Calculated properties

* monoclinic V24Bi7LuO72 (space group C2): HSE06 calculated SOC-corrected band gap 3.72 eV
* cubic In32SiP31 (space group P-43m): r²SCAN+rVV10 magnetic moment per atom 0.00 μ_B/atom
* orthorhombic SnAl2O5 (space group Cmcm): HSE06 (on a learned potential's structures, which DFT didn't relax again where its forces were small, with any size correction from that potential's own relaxations, and in HSE06's lattice) (remark: here with no correction for the supercell's size) Em(V_O) along the lowest-barrier path (HSE06) 0.35 eV
* Zr5Sn4 (space group P63/mcm): r²SCAN+rVV10, with faces that a learned potential relaxed and DFT didn't E_f (5 nm NP, from slabs relaxed by MLIP, not DFT) -0.406 eV atom⁻¹
* CeRh3B (space group Pm-3m), (221) surface: r²SCAN+rVV10 surface energy σ 2.31 J m⁻²
* hexagonal vanadium(II) sulfide (VS) (space group P63/mmc): r²SCAN E_f -1.32 eV atom⁻¹; vs expt.: formation enthalpy = -188 kJ/mol (B8, 298 K)
* scheelite-type yttrium orthoarsenate (space group I41/a): r²SCAN E_f -2.61 eV atom⁻¹
* CsCl-type MgY: r²SCAN G 26 GPa, Young's modulus (Y) 66 GPa; vs expt.: shear modulus = 26.8 GPa (Voigt average from measured stiffnesses)
* B1 zirconium(III) nitride, (111) surface: r²SCAN surface energy σ 2.60 J m⁻²
* tetragonal CoNdAsH (space group P4/nmm), (101) surface: r²SCAN vacuum work function 4.12 eV
* monoclinic Co3LiO6 (space group C2/m): r²SCAN maximum on-site magnetic moment 0.78 μ_B, magnetization 0.00 T, energy of the lowest non-ferromagnetic order relative to the ferromagnetic state -8 meV per magnetic atom
* tetragonal Zn11Ba (space group I41/amd), (101) surface: r²SCAN surface energy σ 1.02 J m⁻²
* rhombohedral MgHfS3O12 (space group R3c): r²SCAN mass per unit volume 3.31 g/cc, decomposition energy ΔEd (compound minus competing phases) -29 meV atom⁻¹, cohesive energy of the solid 5.11 eV atom⁻¹
* tetragonal In2Mg2Sr (space group I4/mmm): r²SCAN+rVV10 compression modulus 40 GPa
* orthorhombic Ga2RuMg (space group Cmcm): r²SCAN volume 16.1 Å^3/atom
* orthorhombic Sc2TeSe2 (space group Immm): HSE06+D3 calculated Eg^dir 1.96 eV, calculated SOC-corrected band gap 0.89 eV, mass per unit volume 4.95 g/cc, decomposition energy ΔEd (compound minus competing phases) 50 meV atom⁻¹